DFT results

ZrTiPd2Cu2In2 [P-4m2] by r2SCAN meta-GGA => principal EFG component V_zz at the Cu site 0.63 ×10²¹ V/m², electric field gradient asymmetry η at the copper nucleus 0.80, magnitude of e²qQ/h at the Cu site 3.35 MHz, max. NQR freq. (Cu) 1.84 MHz
Ca₂Ni₃PdSb₄ [P4̄m2] by r2SCAN meta-GGA => principal EFG component V_zz at the Ca site 0.47 ×10²¹ V/m², electric field gradient asymmetry η at the calcium nucleus 0.11, magnitude of e²qQ/h at the Ca site 0.462 MHz, max. NQR freq. (Ca) 0.099 MHz, principal EFG component V_zz at the Pd site 0.57 ×10²¹ V/m², electric field gradient asymmetry η at the palladium nucleus 0.00
Sc₂CBi [P6₃/mmc] by r2SCAN meta-GGA => principal EFG component V_zz at the Bi site -79.3 ×10²¹ V/m², electric field gradient asymmetry η at the bismuth nucleus 0.00, magnitude of e²qQ/h at the Bi site 809 MHz, max. NQR freq. (Bi) 135 MHz
BaAgGaGe₂ [I4̄m2] by r2SCAN meta-GGA => principal EFG component V_zz at the Ba site 3.70 ×10²¹ V/m², electric field gradient asymmetry η at the barium nucleus 0.00, magnitude of e²qQ/h at the Ba site 21.1 MHz, max. NQR freq. (Ba) 10.6 MHz, principal EFG component V_zz at the Ag site -3.10 ×10²¹ V/m², electric field gradient asymmetry η at the silver nucleus 0.00
Ta₂V₃Mo₆ [C2/m] by r2SCAN meta-GGA => principal EFG component V_zz at the Ta site -1.91 ×10²¹ V/m², electric field gradient asymmetry η at the tantalum nucleus 0.02, magnitude of e²qQ/h at the Ta site 147 MHz, max. NQR freq. (Ta) 31.4 MHz
MnSc₃Se₆ [R3] by r2SCAN meta-GGA => principal EFG component V_zz at the Mn site -0.20 ×10²¹ V/m², electric field gradient asymmetry η at the manganese nucleus 0.00, magnitude of e²qQ/h at the Mn site 1.61 MHz, max. NQR freq. (Mn) 0.484 MHz
Cs₅Rb₃Br₈ [R3̄m] by r2SCAN+rVV10 => principal EFG component V_zz at the Rb site -0.65 ×10²¹ V/m², electric field gradient asymmetry η at the rubidium nucleus 0.99, magnitude of e²qQ/h at the Rb site 2.11 MHz, max. NQR freq. (Rb) 1.22 MHz
Au7Ga3Sn [C2/m] by r2SCAN meta-GGA => principal EFG component V_zz at the Sn site -25.1 ×10²¹ V/m², electric field gradient asymmetry η at the tin nucleus 0.64
Zr6CrRu5 [Immm] by r2SCAN meta-GGA => principal EFG component V_zz at the Cr site 0.64 ×10²¹ V/m², electric field gradient asymmetry η at the chromium nucleus 0.38, magnitude of e²qQ/h at the Cr site 2.31 MHz, max. NQR freq. (Cr) 1.18 MHz
Dy₂ReC₂ [Pnma] by r2SCAN meta-GGA => principal EFG component V_zz at the Re site -45.4 ×10²¹ V/m², electric field gradient asymmetry η at the rhenium nucleus 0.73, magnitude of e²qQ/h at the Re site 2129 MHz, max. NQR freq. (Re) 589 MHz
cubic Ni₄N by r2SCAN meta-GGA => principal EFG component V_zz at the N site 0.03 ×10²¹ V/m²
LiAgGaBr5 [C2/c] by r2SCAN+rVV10 => principal EFG component V_zz at the Li site -0.16 ×10²¹ V/m², electric field gradient asymmetry η at the lithium nucleus 0.67, magnitude of e²qQ/h at the Li site 0.155 MHz, max. NQR freq. (Li) 0.083 MHz, principal EFG component V_zz at the Ag site -10.6 ×10²¹ V/m², electric field gradient asymmetry η at the silver nucleus 0.81
FeHPO₄ [Pnma] by r2SCAN+U => principal EFG component V_zz at the P site -2.01 ×10²¹ V/m², electric field gradient asymmetry η at the phosphorus nucleus 0.77
CH₂CoO₃ [R3̄] by r2SCAN+U+rVV10 => principal EFG component V_zz at the Co site 10.7 ×10²¹ V/m², electric field gradient asymmetry η at the cobalt nucleus 0.27, magnitude of e²qQ/h at the Co site 108 MHz, max. NQR freq. (Co) 23.0 MHz, principal EFG component V_zz at the C site 4.09 ×10²¹ V/m², electric field gradient asymmetry η at the carbon nucleus 0.52
SrU₂S₆ [P3̄1m] by r2SCAN+rVV10 => principal EFG component V_zz at the Sr site 0.89 ×10²¹ V/m², electric field gradient asymmetry η at the strontium nucleus 0.00, magnitude of e²qQ/h at the Sr site 6.54 MHz, max. NQR freq. (Sr) 1.09 MHz, principal EFG component V_zz at the S site -0.43 ×10²¹ V/m², electric field gradient asymmetry η at the sulfur nucleus 0.28
Ba₂Sn₂As₂P [C2/m] by r2SCAN+rVV10 => principal EFG component V_zz at the As site -13.8 ×10²¹ V/m², electric field gradient asymmetry η at the arsenic nucleus 0.52, magnitude of e²qQ/h at the As site 104 MHz, max. NQR freq. (As) 54.2 MHz, principal EFG component V_zz at the P site 11.0 ×10²¹ V/m², electric field gradient asymmetry η at the phosphorus nucleus 0.27
Ba2NiGa7 [P-4m2] by r2SCAN meta-GGA => principal EFG component V_zz at the Ba site -2.35 ×10²¹ V/m², electric field gradient asymmetry η at the barium nucleus 0.83, magnitude of e²qQ/h at the Ba site 13.4 MHz, max. NQR freq. (Ba) 7.44 MHz
Tl3Y3UTe8 [R-3m] by r2SCAN+rVV10 => principal EFG component V_zz at the Tl site -3.37 ×10²¹ V/m², electric field gradient asymmetry η at the thallium nucleus 0.28, principal EFG component V_zz at the Y site -0.66 ×10²¹ V/m², electric field gradient asymmetry η at the yttrium nucleus 0.85
TeSe₂ [P2] by r2SCAN+rVV10 => principal EFG component V_zz at the Te site -69.9 ×10²¹ V/m², electric field gradient asymmetry η at the tellurium nucleus 0.33
Nb3CoAl2C [Fd-3m] by r2SCAN meta-GGA => principal EFG component V_zz at the Nb site -10.1 ×10²¹ V/m², electric field gradient asymmetry η at the niobium nucleus 0.22, magnitude of e²qQ/h at the Nb site 78.2 MHz, max. NQR freq. (Nb) 13.0 MHz, principal EFG component V_zz at the Co site -4.68 ×10²¹ V/m², electric field gradient asymmetry η at the cobalt nucleus 0.00
Nb₆FeAs₂ [P6̄2m] by r2SCAN meta-GGA => principal EFG component V_zz at the Fe site 0.10 ×10²¹ V/m², electric field gradient asymmetry η at the iron nucleus 0.00, principal EFG component V_zz at the As site 1.32 ×10²¹ V/m², electric field gradient asymmetry η at the arsenic nucleus 0.00, magnitude of e²qQ/h at the As site 9.92 MHz, max. NQR freq. (As) 4.96 MHz
CaMg3Al2 [C2/m] by r2SCAN meta-GGA => principal EFG component V_zz at the Ca site 0.73 ×10²¹ V/m², electric field gradient asymmetry η at the calcium nucleus 0.03, magnitude of e²qQ/h at the Ca site 0.718 MHz, max. NQR freq. (Ca) 0.154 MHz
Cs₂Rb₃InBr₆ [C2/m] by r2SCAN+rVV10 => principal EFG component V_zz at the Cs site 1.32 ×10²¹ V/m², electric field gradient asymmetry η at the cesium nucleus 0.85, magnitude of e²qQ/h at the Cs site 0.110 MHz, max. NQR freq. (Cs) 0.022 MHz, principal EFG component V_zz at the In site -0.69 ×10²¹ V/m², electric field gradient asymmetry η at the indium nucleus 0.86
Sr₂NiGe₃ [Pmm2] by r2SCAN meta-GGA => principal EFG component V_zz at the Ni site -1.11 ×10²¹ V/m², electric field gradient asymmetry η at the nickel nucleus 0.64, magnitude of e²qQ/h at the Ni site 4.37 MHz, max. NQR freq. (Ni) 2.33 MHz